Computed values

PET-OMat-S (machine-learned potential) predicts that MnAl₅Cd in Ama2, orthorhombic has a formation energy from the elements of -0.05 eV atom⁻¹. r²SCAN gives Ni₂AlGe₃ in C222₁, orthorhombic a density of states N(E) averaged over approximately EF ± 0.4 eV of 0.253 states/eV per atom. r²SCAN gives a neutral Gaᵢ center in In₂Ga₅As₆Sb in Cm, monoclinic (42-atom supercell, elemental reference states) (remark: doubtful: it includes the strain energy of another functional's geometry) a formation enthalpy of 2.54 eV. v2-sregTM predicts that Sr₂CaPt₆PdB₂ in P-1, triclinic has a density of states N(E) averaged over approximately EF ± 0.4 eV of 0.243 states/eV per atom. HSE06 gives a neutral V_Ra center in RaHfO₃ in Pm-3m, cubic (35-atom supercell, elemental reference states) (remark: doubtful: it includes the strain energy of another functional's geometry) a formation enthalpy of 10.18 eV. HSE06+D3(BJ) predicts that a 2D sheet of Hf₃SnSe₆Te₂ in Cm, monoclinic (1-layer-thick film) (remark: doubtful) has a work function of 5.58 eV. r²SCAN predicts that a neutral V_Cs center in Cs₂Cu₃SnF₁₂ in R-3m, rhombohedral (36-atom supercell, elemental reference states) (remark: not the ground state) has a formation enthalpy of 5.59 eV. r²SCAN gives a Gd_Y center in Y₂TaPt₉ in P4/mmm, tetragonal (1 out of 4) a density of states N(E) averaged over approximately EF ± 0.4 eV of 0.355 states/eV per atom, a spin polarisation of the electronic states near the Fermi level of -0.23 %, a net spin magnetisation per cell of 6.996 μ_B and a max. atomic spin moment ms of 7.029 μ_B. PBEsol predicts that a (010) slab of Mg₂Cu in Fddd, orthorhombic (8.9-Å-thick slab) has a work function of 3.75 eV. PBEsol predicts that a (001) thin film of Sc₂Zr₂N₃ (around 11 Å in thickness, indices relative to the ordered structure's axes, outermost Zr exchanged for Ti) has a mean nearest-neighbour (NN) spacing of 2.088 Å, a distance between the outermost atomic planes of 8.732 Å and a separation between a replacement atom and the closest atom in the rest of the thin film of 1.924 Å. r²SCAN predicts that YOs2Si2 in I4/mmm has a formation energy from the elements of -0.79 eV atom⁻¹. HSE06 gives a neutral Pt_Co center in CoPt₄ in I4/mmm, tetragonal (25 atoms/cell) (remark: doubtful) a net spin magnetisation per cell of 16.2 μ_B. r²SCAN predicts that a (010) thin film of LaIrAl (around 8 Å in thickness, indices relative to the ordered structure's axes, outermost Al exchanged for Sb) has a work function of 3.36 eV. r²SCAN predicts that a Ga_Al center (next to 6 Al and 6 Cu) in NiCu₂Al₂ in R3m, rhombohedral (1 out of 14) has a density of states N(E) averaged over approximately EF ± 0.4 eV of 0.471 states/eV per atom. optB86b-vdW predicts that a Sb_P center in Fe₂P₂O₇ in C2/m, monoclinic (1 out of 6) (remark: doubtful: it includes the strain energy of another functional's geometry) has a substitution energy E_sub of 3.94 eV. r²SCAN gives a neutral In vacancy in Pt3In in P63/mmc (24-atom cell) an avg. 1NN radial relaxation around the defect (+ outward, − inward) of -0.051 Å and a maximum displacement of a host atom from its unrelaxed position of 0.074 Å. PBEsol+DMFT predicts that Nb2CSe2 in P-3m1 has a calculated Eg of 0.00 eV. r²SCAN gives BaMgAu in P-6m2, hexagonal a unit cell dimension a of 4.769 Å and a length of lattice vector c of 4.796 Å. PBEsol gives BaIrSnGe in P4/nmm an atomic volume of 26.1 Å^3/atom. LDA (VWN) predicts that TiW in Cmme, orthorhombic has a density of states N(E) averaged over approximately EF ± 0.2 eV of 1.377 states/eV per atom and an avg. Fermi velocity vF of 2.973 10⁵ m/s. r²SCAN+rVV10 gives Y2NiGe in P21/m an atomic volume of 21.5 Å^3/atom. PBEsol+DMFT predicts that Ti6C3S2 in C2/m has a maximum long-time d-shell magnetic moment in the paramagnetic phase of 0.103 μ_B, a maximum short-time (τ = 0) d-shell moment of 1.565 μ_B and an effective mass enhancement of 1.172. optB88-vdW gives a Ga_Sn center (site 2 of 3) in Sn₃Ge₄Se₂Te₅ in Cm, monoclinic (1 out of 9) a calculated electronic gap between occupied and empty levels of 0.000 eV. vdW-DF-cx predicts that a neutral V_Si center (site 1 of 5) in ordered Si₀.₅Sn₀.₅ in Imm2, orthorhombic (30-atom simulation cell, Sn-rich chemical potentials) (remark: doubtful: it includes the strain energy of another functional's geometry) has a formation enthalpy of 1.67 eV.